formula; symmetry; functional; median optical transition energy E_med [eV]
Al2SeSTe; Cc, No. 9; MS-PBEl; 6.021
WSSe; Pnnm, No. 58; TASK; 4.946
CsRbCa2As2; P4mm, No. 99; HSE06 hybrid DFT; 4.623
Cs2Sr4BiSbO10; C2/m; GW (G0W0@r²SCAN); 10.91
SrGa2S4; I422; r²SCAN+D3(BJ); 6.787
ZnCd4Se5; I-4; AK13; 6.029
Ag2AuVTe4; P-42m, No. 111; DSH; 4.693
wurtzite BeO; -; MS2; 14.77
SrScAgSe3; Cmcm, No. 63; r²SCANh; 5.387
CsMgAgS2; Cmme, No. 67; DFT (PBEsol); 5.673
Ga2SeSTe; Cc, No. 9; WC; 4.642
Li2SiS3; Imm2; DFT (PBEsol); 6.774
Mg4N2HF; Imma, No. 74; mBJ; 8.845
SrIn2S4; I422, No. 97; r²SCAN+D3(BJ); 6.295
Sr4SnS5; I4/m; DFT-LDA; 4.396
Zn2SiO4; I-42d; DFT (PBEsol); 10.41